Computed values

At the r²SCAN+rVV10 level, a shorted capacitor of polar (Pca21) Hf0.5Zr0.5O2 (111) between Ru(0001) electrodes (6 cation planes thick, ordered alloy, hcp Ru strained to fit the film, abrupt single-domain model, polarization counted from cubic fluorite, polarized from bottom to top, with one added H atom just under cation plane 6 from the bottom (by its place in the cubic fluorite), one per 45 Å², neutral cell, planes counted from the interface that the polarization points away from) (remark: not checked against measurements) shows an out-of-plane polar cation-anion offset in cation plane 1 of 0.15 Å, an out-of-plane polar cation-anion offset in cation plane 2 of 0.18 Å, an out-of-plane polar cation-anion offset in cation plane 3 of 0.17 Å, an out-of-plane polar cation-anion offset in cation plane 4 of 0.17 Å, an out-of-plane polar cation-anion offset in cation plane 5 of 0.17 Å and an out-of-plane polar cation-anion offset in cation plane 6 of 0.35 Å.

At the rev-vdW-DF2 level, the elementary step CH₃C(C)CH* + * → CH₂C(C)CH* + H* on Ru(101̄5) shows a C-H distance in the transition state (breaking bond) of 1.50 Å, a magnitude of the transition state's imaginary frequency (rigid slab) of 750 cm-1, a net Bader charge on the adsorbate in the transition state of -0.87 e and a zero-point correction to the forward barrier of -0.15 eV.

According to rev-vdW-DF2, the reaction MoBr4* → MoBr3* + Br* on Mo(110) (remark: this method missed its lab check; the path may rise further; it probably has a faster way to split; only an estimate, as no saddle converged; a reactant or product has no intact minimum; further bonds break past the saddle) has an activation barrier from the adsorbed reactant of 0.00 eV and an energy of the transition state relative to the gas-phase reactant of -6.38 eV.

At the ωB97X-D3(BJ) level, the reactant complex of the gas-phase protolysis TiCl4 + N2H4 → Ti(NH2NH)Cl3 + HCl (singlet) shows a H-Cl distance (bond that the reaction forms) of 2.69 Å and a H-Cl Mayer bond order (bond that the reaction forms) of 0.00.

According to ωB97M-V/SMD//B3LYP-D4, aqueous H₂O₂ oxidation of the Si–H bond in the SiGe model cluster Si(GeH₃)₃–H (stepwise oxidative pathway, 1 M etchant, 3 added explicit waters) (remark: this method missed its lab check) has a Gibbs energy of the reactant complex relative to the separated reactants (25 °C) of 26.8 kJ/mol, a Gibbs energy of the intermediate relative to the separated reactants (adduct, 25 °C) of 106.2 kJ/mol, a Gibbs energy of the second transition state relative to the separated reactants (H-O forms, Si-H breaks and O-O breaks, 25 °C) of 146.3 kJ/mol and a Gibbs energy of the product complex relative to the separated reactants (25 °C) of -383.9 kJ/mol.

At the HSE06 + Boltzmann transport with a constant relaxation time level, SrPd₂As₂ [I4/mmm] (r2SCAN-relaxed structure) (remark: the same calculation in r2SCAN missed its lab check on Hall coefficients for a constant mean free path; a component's sign depends on the scattering that is assumed) shows an ordinary weak-field Hall coefficient at 295 K (negative if electron-like) (field along a) of -0.133 ×10⁻¹⁰ m³/C, an ordinary weak-field Hall coefficient at 295 K (negative if electron-like) (field along c) of -0.666 ×10⁻¹⁰ m³/C and an ordinary weak-field Hall coefficient at 295 K (negative if electron-like) (averaged over directions) of -0.310 ×10⁻¹⁰ m³/C.

At the PBE0-D3(BJ)/SMD//B3LYP-D4 level, Si–Sn bond cleavage in SiH₂(OH)-SnH₃ (a cluster model of SiGeSn) by HF₂⁻ in aqueous solution (with 3 extra water molecules treated explicitly, 1 mol L⁻¹ etchant, direct pathway involving no adduct) (remark: this method missed its lab check) shows a Gibbs energy of the reactant complex relative to the separated reactants (25 °C) of 16.2 kJ/mol, a Gibbs energy of the first transition state relative to the separated reactants (Si-F forms, Si-Sn breaks and 2 H transfers, 25 °C) of 56.7 kJ/mol, a Gibbs energy of the first intermediate relative to the separated reactants (with the bond broken and a new group on the center, 25 °C) of -7.2 kJ/mol, a Gibbs energy of the second transition state relative to the separated reactants (Si-F forms and H transfer, 25 °C) of 12.6 kJ/mol, a Gibbs energy of the second intermediate relative to the separated reactants (with the bond broken and a new group on the center, 25 °C) of -1.6 kJ/mol and a Gibbs energy of the third intermediate relative to the separated reactants (with the bond broken and a new group on the center, 25 °C) of -10.3 kJ/mol.

According to r²SCAN on r²SCAN+rVV10 geometries, a C atom (in C8H24N4Ta; bonded to 3 H and N; one of 8 alike) of reacted Ta(NMe2)5 (split into C8H24N4Ta (on Rh) and C2H6N (on Rh)) on bare Rh(111) (coverage 1.01 per nm²) (remark: other products may be lower) has a Bader charge of C (ground state) of 0.39 e and a range of the initial-state C 1s shifts over the like atoms (highest less lowest) of 0.24 eV.

According to B2GP-PLYP-D3(BJ)//ωB97X-D3(BJ), the gas-phase dissociative ionization e⁻ + Rh(hfac)(C2H4) → Rh(hfac)⁺ + C2H4 + 2 e⁻ (hfac: hexafluoroacetylacetonato) (remark: not checked against measurements) has a thermochemical threshold energy at 0 K of 10.10 eV.

At the BEEF-vdW on rescaled rev-vdW-DF2 geometries level, C in place of one N atom 2.1 Å below the TiN(100) surface (remark: the same calculation in rev-vdW-DF2 missed its lab check on pure metals) shows a substitution energy (C taken from gaseous CH4 minus 2 H2, N returned to gaseous NH3 minus 3/2 H2) of 1.63 eV and a segregation energy (from the like site 4.3 Å deep, negative if this site is favored) of -0.12 eV.

At the ωB97M-V/SMD//B3LYP-D4 level, the aqueous cleavage of the Si-O bond of SiH-O at a corner of the cage Si4O6, whose other corners bear H (a cluster model of hydrogen silsesquioxane) by HF with H3O⁺ (associative reaction path, 1 M etchant as a preformed complex, 3 added explicit waters) (remark: this method missed its lab check) shows a Gibbs energy of the reactant complex relative to the separated reactants (25 °C) of 37.0 kJ/mol, a Gibbs energy of the first transition state relative to the separated reactants (Si-F forms and H transfer, 25 °C) of 45.3 kJ/mol, a Gibbs energy of the intermediate relative to the separated reactants (adduct, 25 °C) of 40.4 kJ/mol and a Gibbs energy of the product complex relative to the separated reactants (25 °C) of -53.0 kJ/mol.

According to harmonic transition-state theory on optB88-vdW//rev-vdW-DF2, the surface step H₂O* + Br* → HBr* + OH* on the (110) face of tungsten (remark: the same calculation in rev-vdW-DF2 missed its lab check on barriers) has a log10 of the forward rate constant in s⁻¹ (200 °C, per site at unit coverages) of 1.0, a log10 of the forward rate constant in s⁻¹ (300 °C, per site at unit coverages) of 3.1, a log10 of the forward rate constant in s⁻¹ (400 °C, per site at unit coverages) of 4.5 and a log10 of the backward rate constant in s⁻¹ (300 °C, per site at unit coverages) of 12.0.

At the r²SCAN+rVV10 level, a single Ir adatom on the Ir(111) surface (not reacted with the substrate) (remark: this method missed its lab check) shows a binding energy against the free atom (positive if bound) of 5.42 eV.

At the RPBE//rev-vdW-DF2 level, the reaction cyclo[C(O)CH2CHCHCHCHCH2CH]* → cyclo[C(O)CH2CHCHCHCHCHCH]* + H* on Cu(111) shows an activation barrier from the adsorbed reactant of 1.01 eV.

At the B2GP-PLYP-D3(BJ)//ωB97X-D3(BJ) level, the gas-phase dissociative ionization e⁻ + SnClBr → SnBr + Cl⁺ + 2 e⁻ (remark: not checked against measurements) shows a thermochemical threshold energy at 0 K of 16.75 eV.

According to r²SCAN-D4//PBE0-D3(BJ), the gas-phase reaction Sr(NEtMe)2 → SrH(NEtMe) + MeN=CHMe (remark: not checked against measurements) has a reaction enthalpy at 298 K of 154.3 kJ/mol.